| Formula | Case | Functional | Remark | ΔE_r for forming the adsorbed products from the non-interacting reactants [eV] | Reaction energy including product desorption, relative to the separated reactants [eV] | by-product desorption energy [eV] |
|---|---|---|---|---|---|---|
| amorphous Si3N4 with 4.3 NH2 and 4.3 NH per nm², carrying the product of Ru(tmm)(CO)3 → Ru(tmm)(CO)2* + CO | reaction Ru(tmm)(CO)2* + H2 → Ru(tmm)(CO)(H2)* + CO, A = 1.16 nm² per cell | HSE06-D3(BJ)//r2SCAN+rVV10 | not checked against measurements; its edge-sharing tetrahedra may be unusually reactive; one patch of a glass that a learned potential made; the slab has a lower form | 1.05 | 1.27 | 0.22 |